First-principles data

C8H8I4 (space group P21/c), +2% [010] uniaxial strain / HSE06+D3(BJ) / calculated band gap: 3.49 eV
PbHg4S3Se2 (space group Imm2) / OFR2 / calculated Eg^dir: 0.168 eV
C14H12N2O4 (space group P-1), +1.6% biaxial strain in the (001) plane / r²SCAN+D3(BJ) (remark: doubtful: the cell may not be fully relaxed) / CBM effective mass: 2.68 m₀
NbSBr2 (space group C2) / r²SCAN+D3(BJ) / CBM effective mass: 1.88 m₀
RuCo3Al4 (space group P4/mmm) / SCAN / electronic density of states near the Fermi level (within about 0.2 eV): 0.306 states/eV per atom
AlRh2Nb (space group Fm-3m) / BLYP / formation energy from the elements: -0.65 eV/atom
BaLaFeSnO6 (space group Pc) / DFT (PBEsol) (remark: not the ground state; without LO-TO splitting) / highest-frequency Γ mode without LO–TO splitting: 654 cm-1
Pd2P (space group Cmc21) / MACE-MPA-0 (machine-learned potential) / GH: 22.75 GPa / isotropic Young's modulus in the Voigt–Reuss–Hill (VRH) scheme: 64.72 GPa / Poisson's ratio (Hill): 0.423 / longitudinal wave velocity of the polycrystalline aggregate: 4.338 km s⁻¹ / polycrystalline transverse sound velocity: 1.588 km s⁻¹ / ΘD (elastic): 217.9 K